First-principles data

## ordered GaAs0.5Sb0.5 (space group P3m1), substitutional Si impurity at the Sb site, sublattice concentration 1/9
r2SCAN results
lattice parameter a: 4.126 angstrom
cell parameter along the c axis: 6.868 angstrom
avg. dopant–NN distance (4 neighbors): 2.394 angstrom
volume change per atom: -2.110 %

## Ga2O3 (space group Ia-3), F substituting for O, 1 in 24
r2SCAN results
lattice parameter a: 9.325 angstrom
avg. dopant–NN distance (4 neighbors): 2.166 angstrom
volume change per atom: 1.975 %

## In2Ga2S3Se (space group Pm)
PBE results
lattice parameter a: 4.991 angstrom
unit-cell parameter b: 3.879 angstrom
cell parameter along the c axis: 10.27 angstrom

## ZrHf2Se4Te2 (space group C2/m)
PBE+D3(BJ) results
lattice parameter a: 14.33 angstrom
unit-cell parameter b: 3.770 angstrom
cell parameter along the c axis: 9.011 angstrom
conventional-cell β: 106.1 degrees